[HSE06 on r²SCAN geometries] amorphous In-Ga-O with In:Ga = 2:1, In atom (bonded to 5 O; to 6 O without the defect; 2.41 Å from the defect) at an O vacancy (charge 0; the missing O was bonded to 4 In; nearest metals In at 1.8 Å, In at 1.9 Å, In at 2.4 Å, In at 2.5 Å and Ga at 3.5 Å) (remark: such values missed their lab check, which had only other elements; a learned potential made the glass; the sign means little, as η is near 1): ¹¹⁵In NMR quadrupolar coupling parameter C_Q = -277 MHz
[PBEsol on HSE06 geometries] sinoite (disilicon dinitride oxide), pair made of Si-site Al and Si-site B, charge -1, spin 1/2, about C1 symmetry, nucleus: Si with 1 O at 1.62 Å and 3 N at 1.70 to 1.77 Å, 1.77 Å from the atom with the most spin: spin density integrated over the atom's Voronoi cell = 0.005 electrons
[a collision-limit estimate on ωB97M(2)//PBE0-D3(BJ)] gas-phase reaction Pt(PF3)4 → Pt(PF3)3 + PF3 (remark: not checked against measurements): upper limit of log10 k∞ (k∞ in s⁻¹) at 200 °C = 6.9, upper limit of log10 k∞ (k∞ in s⁻¹) at 300 °C = 9.3, upper limit of log10 k∞ (k∞ in s⁻¹) at 400 °C = 11.0
[PBEsol ΔSCF on r²SCAN+rVV10 geometries] bare Si(100) slab with p(2×2) dimer buckling, O atom (bonded to Mo, and to Si of the surface; O-Mo 1.89 Å, O-surface Si 1.68 Å) of intact adsorbed MoO2Cl2, adsorbed at an areal density of 0.85/nm² (remark: not checked against measurements; at best metastable, as a reacted form is lower; less sure, as electrons probably drifted into a level that the hole pulls down): O 1s BE shift (reference: O attached to Mo in MoO2Cl2 vapor) = -2.27 eV
[r²SCAN + T-matrix] wurtzite aluminum nitride [P63mc], Cl interstitial, in the q = +1 charge state (remark: not checked against measurements; the defect's scattering is probably a little low; a charged defect's resonance can depend on the cell's size): lowest frequency of resonant phonon scattering, identified from phase shifts, sharp or broad = 4.3 THz
[LAK on r²SCAN geometries] amorphous In-Zn-O with In:Zn = 2:1, In atom (with a share of the trapped electrons; neighbours O at 2.15, 2.17, 2.19 and 2.33 Å; nearest metal In at 2.78 Å; 1.99 Å from the defect) at an O vacancy holding one H (charge -1; as H on metal; the missing O was bonded to 2 In and 1 Zn; nearest metals In at 1.4 Å, In at 2.0 Å, Zn at 3.1 Å, Zn at 3.2 Å and In at 3.7 Å) (remark: such values missed their lab check, which had only other elements; a learned potential made the glass; metals trap two of the electrons, and in HSE06 such forms are almost never as stable as charge +1; includes a lasting rearrangement of the glass): ¹¹⁵In NMR quadrupolar coupling parameter C_Q = -317 MHz, electric field gradient asymmetry parameter = 0.47
[harmonic transition-state theory on optB88-vdW//rev-vdW-DF2] scission of surface-bound SiH(CH3)3 into surface-bound SiH(CH3)2 and CH3 on Ru(0001) predosed with Cl to 5.9 atoms/nm², cell cross-section 1.02 nm^2 (remark: the same calculation in rev-vdW-DF2 missed its lab check on clean surfaces' barriers; the barrier may be too high, as the path starts above the reactants' lowest state; only an estimate, as no saddle converged; may be too fast, as any rise to the separated fragments isn't counted): log10 k_fwd (s⁻¹) at 200 °C = 2.0, log10 k_fwd (s⁻¹) at 300 °C = 3.5, log10 k_fwd (s⁻¹) at 400 °C = 4.6
[r2SCAN meta-GGA] wurtzite GaN with Ca on 16.7% of the cation sites and Si on 16.7% of the cation sites, (0001) film at 0% biaxial strain, one quasi-random Ga32Ca8Si8N48 cell, lowest unconstrained path found for polarization reversal in 48 formula units (remark: not checked against measurements): switching barrier E_b = 85.0 meV per formula unit
[r2SCAN meta-GGA] amorphous oxide with a metal composition of In:Ga:Zn = 3:2:1, In atom (bonded to 6 O; 3.12 Å from the defect) at an O vacancy holding one H (charge +1; as H on metal; the missing O was bonded to 2 In, 1 Ga and 1 Zn; nearest metals Ga at 1.9 Å, Zn at 2.1 Å, In at 2.3 Å, In at 2.7 Å and In at 3.2 Å) (remark: such values missed their lab check, which had only other elements; a learned potential made the glass; the sign means little, as η is near 1): ¹¹⁵In NMR quadrupolar coupling parameter C_Q = 274 MHz, electric field gradient asymmetry parameter = 0.97
[r²SCAN on HSE06 geometries] monoclinic zirconia [P21/c], pair made of Zr-site Mg and an O vacancy, charge +1, spin 1/2, on the O site with 3 Zr at a mean 2.09 Å, about C1 symmetry, nucleus: O with 1 Mg at 2.19 Å and 2 Zr at 2.21 to 2.31 Å, with the most spin (remark: this charge is never the stable one): nuclear quadrupole coupling constant of ¹⁷O = -13.0 MHz, spin density integrated over the atom's Voronoi cell = 0.768 electrons
[r²SCAN on HSE06 geometries] rock-salt magnesium oxide, pair made of Mg-site Li and Mg-site Li, charge 0, spin 1, about D2h symmetry, nucleus: Mg with 6 O at 2.07 to 2.12 Å, 2.12 Å from the atom with the most spin, mean of 4 alike (remark: HSE06, which gave the structure, may spread the hole too far): ²⁵Mg nuclear quadrupole coupling constant = 1.72 MHz, spin density integrated over the atom's Voronoi cell = -0.006 electrons
[HISS + one-dimensional multiphonon theory with HSE06 coupling] ordered Hf0.5Zr0.5O2 [Pc], pair made of O-site C and the H interstitial, O site, CN = 1 Hf + 2 Zr, ⟨d⟩ = 2.11 Å, M = 0 μB (q = +3) and 1 μB (q = +2), metastable geometry for q = +2 (remark: it has rearranged away from the named sites; one charge is never the lowest (negative U); the carrier changes its orbital on the way; the host also self-traps holes; depends on where the coupling is taken; such values missed their lab check badly, and real capture can be far faster): direct multiphonon-emission cross section for valence-band hole capture at 300 K, q = +2 = 3.6e-20 cm²
[rev-vdW-DF2] 4H-SiC(0001) passivated with one OH group per surface silicon, band of the antisymmetric N-C stretch of CH3 bonded to N (mixed with the rock of CH3 bonded to N; 3 modes per cell) at the reacting site after the step O-H* + Hf(NMe2)4 → O-Hf(NMe2)3* + HNMe2, supercell cross-section 1.0 nm² (remark: not checked against measurements; an idealized termination; the product may have lower forms): infrared intensity per cell for polarization perpendicular to the surface = 18 km/mol
[PBEsol ΔSCF on r²SCAN+rVV10 geometries] p(2×2)-O/Ir(111) (0.25 ML, fcc hollow), N atom (in C4H11NSi; bonded to 2 C and Si, and to Ir of the surface) of reacted SiH3(NEt2) (split into C4H11NSi (on Ir and O), OH (with O from the slab, with no bond to the surface) and H (on Ir)), adsorbed at an areal density of 0.98/nm² (remark: its lab check passed, but had no case like this; other products may be lower): N 1s binding energy (referenced to the Fermi level, calibrated to one measured line) = 398.60 eV
[HSE06 hybrid DFT] Si dangling bond with three N back-bonds plus an added H atom near the interface between Si3N4 and the polar faces of Al0.25Ga0.75N, interface 2 between Al0.25Ga0.75N (N face, (000-1)) and amorphous Si3N4, 5.1 Å into the Si3N4 (remark: one site in one model): net spin magnetic moment in charge state 0 = 0.00 μB
[DFT (PBEsol)] lithium and yttrium co-doped zinc blende ZnO, 4.17 at.% Li and 4.17 at.% Y on the cation sublattice, zero pressure, one Zn44Li2Y2O48 SQS (remark: not checked against measurements): relative energy (wurtzite phase = 0) = 25.7 meV per formula unit